DFT results

* ScTlSnBr6 [P312, #149], -1.5% uniaxial strain along [1-100]: LDA calculated E_gap 2.39 eV